DFT results

crystal  symmetry  system  functional  result
double perovskite IrNaO₆Pr₂  -  (113̄)-oriented surface, terminated by O over 2 O  DFT-r2SCAN  γ_surf 1.1 J/m²
rhombohedral double perovskite Ba₂BiO₆Sb  -  Sb on the Bi site, under the most favorable growth conditions for the defect  r2SCAN with HSE06 band edges  defect formation energy at mid-gap 0.41 eV
C₁₄H₂₈CoN₂O₁₂  P1̄  (100)-oriented surface, terminated by H over C, from the bulk band edges  r2SCAN+U+rVV10  ionization energy 5.5 eV
SrZnO₂ (strontium zinc oxide)  Pnma  (101)-oriented surface, terminated by Zn over Sr and O, from the bulk band edges  DFT-HSE06  electron affinity χ 1.2 eV